First-principles data

## α-manganese(II) molybdate, Al$_{\mathrm{Mn}}$ (site 2 of 2), with 25% aluminum
PBEsol results
remark: not the ground state; doubtful
calculated largest E$_g$ near the Fermi energy: 0.750 eV

## BaHfAs$_2$(11$\bar{2}$0) surface (P6$_3$/mmc, no. 194), slab thickness = 8.0 Å
r2SCAN results
E$_{vac}$ − E$_{VBM}$: 3.38 eV

## CsNa$_2$As (Pmmn, no. 59), Cd$_{\mathrm{Na}}$, 1/16 substitution
SCAN+rVV10 results
remark: doubtful: the moment doesn't fit the electron count, so bands are partly filled on this k-mesh
total magnetization of the cell: 0.750 μB
maximum local spin moment: 0.072 μB

## ordered Si$_{0.5}$Ge$_{0.5}$ (P2$_1$/m, no. 11), v$_{\mathrm{Ge}}^{0}$ (site 1 of 3), 48-atom supercell
PBEsol results
average outward displacement of the defect's nearest neighbors: -0.429 Å
maximum atomic displacement in the host lattice: 0.837 Å